When R-3m NaHoS2(10-14) on Pnma Sb2S3(100) is calculated with r2SCAN+rVV10, the work of separation per unit area is 0.295 J/m^2, the shortest interatomic distance across the interface is 2.88 angstrom and the interface dipole potential is 0.0778 eV.

We ran r2SCAN+rVV10 on tetragonal BaAu2O4 (112) on a cubic HoAuSn (110) substrate and found that its work of separation per unit area is 4.30 J/m^2, its shortest interatomic distance across the interface is 2.06 angstrom and its interface dipole potential is 0.741 eV.